First-principles data

Crystal & Space group & Method & Remark & Result \\
\hline
trigonal CrRuTe3 & P-31c & r²SCAN+rVV10 & - & largest local moment 3.14 Bohr magnetons; spontaneous magnetization 0.00 T; modulus of the electron spin polarization P(E_F) 0.00 %; ferromagnetic stabilization energy relative to the lowest competing magnetic order -18 meV per magnetic atom \\
rhombohedral GdIBr & R3m & r²SCAN+rVV10 & the magnetic order is undecided & largest local moment 7.35 Bohr magnetons; spontaneous magnetization 0.94 T; ferromagnetic stabilization energy relative to the lowest competing magnetic order 1 meV per magnetic atom \\
Tb2Ru2O7 pyrochlore & - & r²SCAN+U & 4f moments left out; the magnetic order is undecided & largest local moment 1.28 Bohr magnetons; spontaneous magnetization 0.00 T \\
rhombohedral VMo2MnB8 & R3m & r²SCAN & - & largest local moment 2.48 Bohr magnetons; spontaneous magnetization 0.23 T; modulus of the electron spin polarization P(E_F) 13 %; ferromagnetic stabilization energy relative to the lowest competing magnetic order 11 meV per magnetic atom \\
Fe6InRh5O18 & P3 & r²SCAN+U & - & largest local moment 3.91 Bohr magnetons; spontaneous magnetization 0.00 T; ferromagnetic stabilization energy relative to the lowest competing magnetic order -127 meV per magnetic atom \\
cubic ZnCo3N4 & P-43m & r²SCAN & the magnetic order is undecided & largest local moment 1.70 Bohr magnetons; spontaneous magnetization 0.00 T; modulus of the electron spin polarization P(E_F) 0.00 %; ferromagnetic stabilization energy relative to the lowest competing magnetic order -41 meV per magnetic atom \\
cubic LuCo2Sn & Fm-3m & r²SCAN & - & largest local moment 1.40 Bohr magnetons; spontaneous magnetization 0.00 T; modulus of the electron spin polarization P(E_F) 0.00 %; ferromagnetic stabilization energy relative to the lowest competing magnetic order -98.9 meV per magnetic atom \\
orthorhombic Mn3RhN & Amm2 & r²SCAN & - & largest local moment 3.91 Bohr magnetons; spontaneous magnetization 0.00 T; modulus of the electron spin polarization P(E_F) 0.00 % \\